With r2SCAN+rVV10, we obtain for a top Ti atom (originally bonded to 5 O) carrying 4 acac (the surface has 4 H on its O atoms) on adsorbate-free rutile-type TiO2(110) (cell area 1.15 nm²) (remark: a state may be metastable; crowded by its periodic images; sensitive to the slab's thickness) a Bader charge of the Ti atom of 2.38 e, a summed ligand Bader charge of -2.34 e, a displacement of the Ti atom away from the surface of 3.36 Å, a smallest bond length linking the titanium atom to the surface of 2.01 Å and a remaining surface coordination of the Ti atom, ligands excluded of 1.